## cadmium hafnium selenide (Cd2Hf3Se8) [#212]
a learned potential, on a structure that the potential relaxed and DFT didn't results
volume by a learned potential, on a structure that it relaxed and DFT didn't: 26.54 Å³ per atom
formation energy by a learned potential, on a structure that it relaxed and DFT didn't: -1.197 eV per atom
energy above rivals by a learned potential, on a structure that it relaxed and DFT didn't: 107 meV per atom

## KV5Se8 [C2/m]
r2SCAN results
remark: the magnetic order is undecided
largest atomic moment: 1.84 μB
magnetisation: 0.08 T
size of the spin polarisation at Fermi level: 89 %
lead of parallel spins over the best other order: -8 meV per magnetic atom

## Ag2In2Te3Se [#5]
HSE06 results
calculated band gap: 0.95 eV

## zirconium carbide (Zr3C2) [#166]
RPA on RPBE's orbitals, for r2SCAN+rVV10's lowest face results
surface energy by the RPA: 1.60 J/m²

## CoAlGeO5 [P-1]
TASK results
calculated excess of the least direct gap over the band gap in TASK: 0.15 eV

## cadmium iron rhodium oxide (Cd2Fe3RhO8) [#166]
r2SCAN+U results
density: 6.19 g/cm³
energy above competing phases: 9 meV/atom

## titanium gallium nitride (Ti3Ga2N2) [#194], (10-10)-oriented surface
r2SCAN results
work function: 3.57 eV

## Ga2(SeO4)3 [R-3]
NEVPT2 results
energy of Cr³⁺'s ⁴T2 band: 1.92 eV
energy of Cr³⁺'s ⁴T1(F) band: 2.92 eV

## lithium gallium telluride (LiGa2Te4) [#166], nonmagnetic calculation
r2SCAN+rVV10 results
volume: 29.4 Å³ per atom

## lithium zirconium nitride (Li8Zr7N12) [#12]
r2SCAN results
magnetic moment: 0.00 μB per atom

## Na3Ga3Te2O12 garnet
PBEsol results
shear modulus: 58 GPa
Young's modulus: 148 GPa

## La2ZnO2Te2 [P42/nmc]
r2SCAN results
volume: 23.7 Å³ per atom

## Sr3Po2Br2 [R-3m], Rb on Sr's site
the study of a defect (r2SCAN+rVV10, along one configuration coordinate) results
room-temperature width of the acceptor's emission band: 0.37 eV
defect's Huang-Rhys factor: 26.1

## Y2UZrN5H [#1]
r2SCAN results
magnetic moment: 0.00 μB per atom

## Rh4Zn2SnGe [P4/mmm], (112) surface
RPBE results
adsorption energy of H by RPBE: -0.42 eV

## SrBi2Se4 [R-3m]
HSE06 with spin-orbit coupling results
band gap by HSE06 with spin-orbit coupling: 0.52 eV
inversion energy by HSE06 (negative if inverted): 0.52 eV